Calculated properties

According to ωB97M-V//ωB97X-D3(BJ), the gas-phase dissociation AcOtBu⁻ (in loosely held pieces) → tBu + OAc⁻ (parent molecule: tert-butyl acetate) (remark: not checked against measurements; the ion is at best metastable) has a dissociation energy D_0 of 0.35 eV.
According to ωB97M-V//ωB97X-D3(BJ), gas-phase fragmentation of the CoH2F⁻ anion to CoH2⁻ and atomic fluorine (remark: not checked against measurements; unsure, as CCSD(T) disagrees; a structure keeps a stray imaginary mode) has a dissociation energy D_0 of 4.94 eV.
At the ωB97M-V//ωB97X-D3(BJ) level, the dissociation of ReO(OH)⁻ into Re(OH) and O⁻ in the gas phase (remark: not checked against measurements) shows a dissociation energy D_0 of 6.76 eV.
According to ωB97M-V//ωB97X-D3(BJ), the gas-phase dissociation SnH2(OMe)⁺ → SnH2⁺ (as loosely held pieces) + OCH3 (remark: not checked against measurements) has a dissociation energy D_0 of 2.53 eV.
At the ωB97M-V//ωB97X-D3(BJ) level, the gas-phase dissociation RhMe(CO)2⁻ → Rh(CO)2 + CH3⁻ (remark: not checked against measurements) shows a dissociation energy D_0 of 3.44 eV.
At the ωB97M-V//ωB97X-D3(BJ) level, the gas-phase dissociation WF5(SH)⁺ → WF5⁺ + SH (remark: not checked against measurements) shows a dissociation energy D_0 of 1.38 eV.
At the ωB97M-V//ωB97X-D3(BJ) level, the gas-phase dissociation AlPhCl⁺ → AlCl⁺ + Ph (remark: not checked against measurements) shows a dissociation energy D_0 of 4.35 eV.
At the ωB97M-V//ωB97X-D3(BJ) level, the gas-phase dissociation BMe(NMe2)⁻ → BMe + NMe2⁻ (remark: not checked against measurements; more diffuse functions might bind the anion more; the ion is at best metastable) shows a dissociation energy D_0 of 3.47 eV.
According to ωB97M-V//ωB97X-D3(BJ), the gas-phase dissociation MoO⁻ → Mo + O⁻ (remark: not checked against measurements; a ground state's spin is unsure) has a dissociation energy D_0 of 4.88 eV.
At the ωB97M-V//ωB97X-D3(BJ) level, the gas-phase dissociation Mg(NH2)(OtBu)⁺ (rearranged) → Mg(OtBu)⁺ (rearranged) + NH2 (remark: not checked against measurements) shows a dissociation energy D_0 of 2.00 eV.
According to ωB97M-V//ωB97X-D3(BJ), the gas-phase dissociation AlMe(OiPr)⁺ → AlMe + OiPr⁺ (rearranged) (remark: not checked against measurements) has a dissociation energy D_0 of 2.70 eV.
According to ωB97M-V//ωB97X-D3(BJ), the gas-phase dissociation GaMe2(OtBu)⁺ → GaMe(OtBu) + CH3⁺ (remark: not checked against measurements) has a dissociation energy D_0 of 4.41 eV.
At the ωB97M-V//ωB97X-D3(BJ) level, the gas-phase dissociation CCl3O⁺ (in loosely held pieces) → COCl2⁺ + Cl (parent molecule: trichloromethoxy radical) (remark: not checked against measurements) shows a dissociation energy D_0 of 2.57 eV.
According to ωB97M-V//ωB97X-D3(BJ), the gas-phase dissociation SnCl3(NEt2)⁻ → SnCl2(NEt2)⁻ + Cl (remark: not checked against measurements) has a dissociation energy D_0 of 2.16 eV.
According to ωB97M-V//ωB97X-D3(BJ), the gas-phase dissociation CuCp(OH2)⁻ (in loosely held pieces) → Cu(OH2) + Cp⁻ (remark: not checked against measurements) has a dissociation energy D_0 of 1.49 eV.
According to ωB97M-V//ωB97X-D3(BJ), the gas-phase dissociation BMe2(OiPr)⁺ → BMe(OiPr) + CH3⁺ (remark: not checked against measurements) has a dissociation energy D_0 of 4.80 eV.
At the ωB97M-V//ωB97X-D3(BJ) level, the gas-phase dissociation TiCpCl⁺ → TiCp⁺ + Cl (remark: not checked against measurements) shows a dissociation energy D_0 of 4.15 eV.
According to ωB97M-V//ωB97X-D3(BJ), the gas-phase dissociation EtCHO⁺ → CH3CH2CO⁺ + H (parent molecule: propanal) (remark: not checked against measurements) has a dissociation energy D_0 of 0.65 eV.
At the ωB97M-V//ωB97X-D3(BJ) level, the gas-phase release of a singly charged hydrogen cation from CH3CHF2⁺ to form CHF2CH2 (parent molecule: 1,1-difluoroethane) (remark: not checked against measurements) shows a dissociation energy D_0 of 6.36 eV.
At the ωB97M-V//ωB97X-D3(BJ) level, the gas-phase dissociation Rh(EtCp)(CO)⁺ → Rh(CO)⁺ + EtCp (remark: not checked against measurements) shows a dissociation energy D_0 of 4.00 eV.
At the ωB97M-V//ωB97X-D3(BJ) level, the gas-phase dissociation GeEt3Cl⁺ → GeEt3 + Cl⁺ (remark: not checked against measurements) shows a dissociation energy D_0 of 8.70 eV.
At the ωB97M-V//ωB97X-D3(BJ) level, removal of one neutral chlorine atom from HfCl4⁺ in vacuum to leave HfCl3⁺ (remark: not checked against measurements) shows a dissociation energy D_0 of 1.59 eV.
According to ωB97M-V//ωB97X-D3(BJ), the gas-phase dissociation ZnH(NEt2)⁻ → ZnH + NEt2⁻ (remark: not checked against measurements; the ion is at best metastable) has a dissociation energy D_0 of 2.00 eV.
At the ωB97M-V//ωB97X-D3(BJ) level, the gas-phase dissociation CF2=C=CF2⁺ → C3F3 + F⁺ (parent molecule: tetrafluoroallene) (remark: not checked against measurements) shows a dissociation energy D_0 of 12.49 eV.
According to ωB97M-V//ωB97X-D3(BJ), the gas-phase release of a singly charged oxygen cation from PtOF2⁺ to form PtF2 (remark: not checked against measurements) has a dissociation energy D_0 of 5.04 eV.
According to ωB97M-V//ωB97X-D3(BJ), the dissociation of VO(OH)3⁻ into V(OH)3 and O⁻ in the gas phase (remark: not checked against measurements; unsure, as CCSD(T) disagrees) has a dissociation energy D_0 of 5.90 eV.
At the ωB97M-V//ωB97X-D3(BJ) level, the gas-phase fragmentation reaction [BCl(OH)2]⁺ → [OH]⁺ + BCl(OH) (remark: not checked against measurements) shows a dissociation energy D_0 of 7.94 eV.
According to ωB97M-V//ωB97X-D3(BJ), the gas-phase dissociation IrF4⁻ → IrF3⁻ + F (remark: not checked against measurements; a ground state's spin is unsure) has a dissociation energy D_0 of 5.13 eV.
At the ωB97M-V//ωB97X-D3(BJ) level, the gas-phase fragmentation reaction [MoH(CO)]⁺ → [CO]⁺ + MoH (remark: not checked against measurements) shows a dissociation energy D_0 of 8.07 eV.
According to ωB97M-V//ωB97X-D3(BJ), the gas-phase dissociation WF5(NEtMe)⁻ → WF5⁻ + NEtMe (remark: not checked against measurements) has a dissociation energy D_0 of 3.29 eV.
At the ωB97M-V//ωB97X-D3(BJ) level, the gas-phase dissociation Mo(MeCp)(CO)2(NO)⁺ → Mo(MeCp)(CO)2 + NO⁺ (remark: not checked against measurements; far from the other functionals; the double hybrid and the other functionals disagree) shows a dissociation energy D_0 of 5.15 eV.
According to ωB97M-V//ωB97X-D3(BJ), the gas-phase dissociation ZrEtCl2⁺ → ZrEtCl⁺ + Cl (remark: not checked against measurements) has a dissociation energy D_0 of 4.89 eV.